Calculations on Mn$_{6}$FeNi$_{7}$ (P4/mmm) with MEAM (force field) yield a volume of 11.7 Å³ per atom.